DFT results

| Crystal | Space group | System | Functional | out-of-plane strain ε$_⊥$ for the (0001) orientation [%] |
|---|---|---|---|---|
| delafossite AgAlO2 | R-3m | +1% biaxial strain in the (0001) plane | DFT-r2SCAN | -0.268 |
| WZrS$_2$Se$_2$ | P3m1 | (0001) biaxial strain, ε = +0.8% | r²SCAN+rVV10 | -0.318 |
| barium nickelate | P6_3mc, no. 186 | +1% biaxial strain in the (0001) plane | DFT-PBEsol | -0.253 |
| Ge2SeTe | R3m | +3% biaxial strain in the (0001) plane | rev-vdW-DF2 | -2.780 |
| Ni$_6$Ge$_2$Si | P$\bar{6}$2m | (0001) biaxial strain, ε = -2% | DFT-PBEsol | 4.663 |
| LaInO3 | P63/mmc | -2.4% biaxial strain in the (0001) plane | DFT-HSE06 | 2.825 |
| CsRb2At3 | P-3m1 | +0.5% biaxial strain in the (0001) plane | DFT-r2SCAN | -0.618 |
| CsBrF2 | R-3m | -1.5% biaxial strain in the (0001) plane | DFT-r2SCAN | 1.047 |
| ferroelectric LiNbO$_3$ | - | (0001) biaxial strain, ε = -0.5% | DFT-r2SCAN | 0.287 |
| magnesite (MgCO3) | R-3c | +1.5% biaxial strain in the (0001) plane | DFT-PBEsol | -1.183 |
| WH | P63/mmc | -4.5% biaxial strain in the (0001) plane | DFT-r2SCAN | 3.618 |
| Mg$_3$N$_2$ | P6$_3$/mmc | (0001) biaxial strain, ε = -2.25% | DFT-HSE06 | 1.035 |
| ordered Ga$_{0.25}$Al$_{0.75}$N | R3m | (0001) biaxial strain, ε = +2% | DFT-r2SCAN | -0.712 |
| NaAgLiSb | P6$_3$mc | (0001) biaxial strain, ε = +0.5% | DFT-r2SCAN | -0.135 |
| Zr2SSeTe2 | P3m1 | -1% biaxial strain in the (0001) plane | r²SCAN+rVV10 | 0.643 |
| GeSc$_2$STe$_3$ | R3m | (0001) biaxial strain, ε = -0.5% | r²SCAN+rVV10 | 0.265 |